1. ZrAuCu4 [F-43m], (111)-plane biaxial strain: +1.6%, cell clamped out of plane: DFT-PBEsol density of states N(E) averaged over approximately EF ± 0.2 eV 0.561 states/eV per atom, E_strain 8.299 meV atom⁻¹, average in-plane stress (σxx + σyy)/2 (tensile > 0) 5.811 GPa
2. CoPdNi2 [R3m], +2.4% biaxial strain in the (0001) plane: HISS (remark: doubtful: the run may have ended in a false, metastable or unconverged electronic or spin state) density of states N(E) averaged over approximately EF ± 0.2 eV 0.288 states/eV per atom, degree of spin polarisation around EF -22.41 %, largest local magnetic moment (spin contribution) 1.969 Bohr magnetons, E_strain -24.64 meV atom⁻¹, average in-plane stress (σxx + σyy)/2 (tensile > 0) -0.602 GPa
3. TiFe2Co2Au [Imm2], +2% biaxial strain in the (001) plane: DFT (LDA) (remark: doubtful) density of states N(E) averaged over approximately EF ± 0.2 eV 0.852 states/eV per atom, degree of spin polarisation around EF -42.40 %, largest local magnetic moment (spin contribution) 2.271 Bohr magnetons
4. CaScPt2Al [I-4m2]: hybrid DFT (HSE06) density of states N(E) averaged over approximately EF ± 0.2 eV 0.394 states/eV per atom
5. YScZnIn [F-43m]: WC density of states N(E) averaged over approximately EF ± 0.2 eV 0.785 states/eV per atom, Fermi-surface average of vF 2.836 10⁵ m/s
6. La2N [P4/mmm], fixed La2O cell: DFT (r2SCAN) density of states N(E) averaged over approximately EF ± 0.2 eV 0.707 states/eV per atom, Fermi-surface average of vF 4.888 10⁵ m/s, isotropically averaged Drude plasma energy 5.098 eV, unscreened plasma energy in the basal plane 5.217 eV, ħω_p,c 4.852 eV, bulk resistivity × MFP, directional mean 11.54 10⁻¹⁶ Ω m²
7. TiCu2Zn [F-43m]: LAK density of states N(E) averaged over approximately EF ± 0.2 eV 0.424 states/eV per atom, Fermi-surface average of vF 3.947 10⁵ m/s
8. ordered W0.75Mo0.25C [Pmm2]: hybrid DFT (HSE06) density of states N(E) averaged over approximately EF ± 0.2 eV 0.113 states/eV per atom
9. LaMg [Cmcm]: DFT (r2SCAN) density of states N(E) averaged over approximately EF ± 0.2 eV 1.018 states/eV per atom, Fermi-surface average of vF 3.234 10⁵ m/s, isotropically averaged Drude plasma energy 3.654 eV, bulk resistivity × MFP, directional mean 15.22 10⁻¹⁶ Ω m²
10. Sc2Cu2Zn [Immm]: MS-PBEl density of states N(E) averaged over approximately EF ± 0.2 eV 0.763 states/eV per atom
11. BaCaZn2In2 [P-3m1]: r²SCAN+SOC density of states N(E) averaged over approximately EF ± 0.2 eV 0.382 states/eV per atom
12. Pt3TeS5 [Cm]: DFT (r2SCAN) density of states N(E) averaged over approximately EF ± 0.2 eV 0.072 states/eV per atom
13. Ba2ZnAu [P3m1]: WC density of states N(E) averaged over approximately EF ± 0.2 eV 0.936 states/eV per atom
14. W3VCN [Imm2], ε_biax = +1.5% in the (010) plane: DFT-PBEsol density of states N(E) averaged over approximately EF ± 0.2 eV 0.425 states/eV per atom, E_strain 12.08 meV atom⁻¹, average in-plane stress (σxx + σyy)/2 (tensile > 0) 10.75 GPa
15. Sr4Ag [Pm-3m]: DFT (r2SCAN) (remark: doubtful) density of states N(E) averaged over approximately EF ± 0.2 eV 1.037 states/eV per atom
16. ZrZn2Ge [P4/mmm]: DFT (r2SCAN) density of states N(E) averaged over approximately EF ± 0.2 eV 0.288 states/eV per atom, Fermi-surface average of vF 7.912 10⁵ m/s, isotropically averaged Drude plasma energy 6.097 eV, unscreened plasma energy in the basal plane 6.237 eV, ħω_p,c 5.806 eV, bulk resistivity × MFP, directional mean 13.25 10⁻¹⁶ Ω m²